First-principles data

Calculations on a free-standing (100) film of 8 cation layers cut from tetragonal (P42/nmc) ZrO2 (indexed on a 3.6 × 3.6 × 5.2 Å cell, 2×1 cell, bare) with r2SCAN+rVV10 (remark: not checked against measurements) yield a ΔE_bulk of the parent phase relative to the m-phase (P21/c) of 60.9 meV per cation.
With r2SCAN on r2SCAN+rVV10 geometries, we obtain for an unsupported 5-cation-layer HfO2 (111) slab cleaved from the cubic Fm-3m phase (with 4 H2O taken up on each face per 44 Å² cell) (remark: not checked against measurements) a ΔE_bulk of the parent phase relative to the m-phase (P21/c) of 233.2 meV per cation.
With HSE06 on r2SCAN+rVV10 geometries, we obtain for an isolated slab with 5 metal-atom layers built from bulk ferroelectric Pca21 Hf0.5Zr0.5O2 in the (101) orientation (polar axis c, Hf and Zr in alternate planes, bare) (remark: not checked against measurements) a ΔE_bulk of the parent phase relative to the m-phase (P21/c) of 66.5 meV per cation.